DFT results

r2SCAN on r2SCAN+rVV10 geometries predicts that a surface Cu atom (bonded to 9 Cu, and to N of the adsorbate; 0.1 Å above the adsorbate-free surface's top heavy atom; one of 2 alike) beside the adsorbed product of the step NH3 → NH2* + H* (NH3 dissociates at a bond to H) on adsorbate-free Cu(111) (coverage 1.14 per nm²) (remark: the product may have lower forms) has a net Bader charge of the copper atom in the ground state of 0.20 e and a q_Bader(Cu) with the core hole (hole charge included) of 0.69 e.